First-principles data

At the DFT-r2SCAN level, NaO4RbZn3 (space group Cm, monoclinic) shows a bulk elastic modulus of 90 GPa.
According to DFT-r2SCAN, V2MoSnH (space group Ama2) has a modulus of rigidity (G) of 99 GPa and a Young's modulus of 254 GPa.
At the DFT-r2SCAN level, FeB-type CuLa shows a cell volume per atom of 24.6 A^3/atom.
According to DFT-r2SCAN, Co2Er3Ge4 (space group C2/m, monoclinic) has a ΔHf of -0.73 eV atom⁻¹.
According to DFT-HSE06, Cs2P3 (space group Fmmm, orthorhombic) has a calculated band gap of 1.43 eV.
At the r²SCAN+rVV10 level, CsCdAs (space group P4/nmm) shows a ΔE (half-Heusler) of 549 meV atom⁻¹.
According to DFT-r2SCAN, Ti2Ge (space group P-62m) has a ΔHf of -0.67 eV atom⁻¹.
According to DFT-r2SCAN, Ti2TcHg (space group P4/mmm) has a bulk elastic modulus of 153 GPa.
According to r²SCANh, Mg4Se5Zn (space group R3m, rhombohedral) has a net magnetization of 0.00 μB per atom.
According to derived from AFQMC on cohesion (with the RPA's size correction), LiSiBO4 (space group I-4) has a cohesive energy gain due to electron correlation of 1.77 eV atom⁻¹.
At the r²SCAN+rVV10 level, S2SeY2 (space group Immm, orthorhombic) shows a cell volume per atom of 27.3 A^3/atom.
According to DFT-r2SCAN, As2O6Sr (space group P-31m, trigonal) has a ΔHf of -1.93 eV atom⁻¹.
At the DFT-r2SCAN level, Ge3LaRh (space group I4mm, tetragonal) shows a net magnetization of 0.00 μB per atom.
According to DFT-r2SCAN, MoNiSi (space group Pnma, orthorhombic) has a ρ_calc of 8.06 g cm⁻³, a ΔE vs. competing phases of 29 meV atom⁻¹, an E_coh of 5.47 eV atom⁻¹ and a D(EF) of 0.55 per eV per atom.
At the DFT-r2SCAN level, MnO4Pr(100) (space group I4_1/amd, tetragonal) (remark: 4f levels left out) shows a valence band maximum below the vacuum level of 5.86 eV.
According to DFT-r2SCAN, CoNi6Al (space group P4/mmm) has a modulus of rigidity (G) of 105 GPa and a Young's modulus of 271 GPa.